Ti$_2$ZrMoSe$_6$S$_2$ in C2, No. 5 was studied in HSE, where its calculated band gap E$_g$ equals 0.00 eV.
Within HSE12s, the (010) surface of BeCdSe2 in Pmc21 (7.0 Å film) is found to have a calculated band gap E$_g$ of 2.88 eV.